Computed values

adsorbed MoF6 on Mo(110) | optB88-vdW//rev-vdW-DF2 (remark: the same calculation in rev-vdW-DF2 missed its lab check on binding energies; an adsorbed state has a lower form, perhaps behind a barrier) | harmonic free energy of adsorption at 10 Pa and 200 °C: -1.67 eV | harmonic free energy of adsorption at 10 Pa and 300 °C: -1.44 eV | harmonic free energy of adsorption at 10 Pa and 400 °C: -1.22 eV